Formula; Space group; System; Functional; Remark; Se 3d BE shift due to initial-state effects, relative to the Se-on-Si defect at q = 0 [eV]
diamond cubic Si; Fd-3m; Ge on Si's site next to Se on Si's site, charge +2, atom: Se with 3 Si at 2.49 Å and 1 Ge at 2.62 Å, part of the defect; r2SCAN ΔSCF; "such values missed their lab check, which had only other elements; one k-point can split like atoms by about 0.3 eV"; 1.13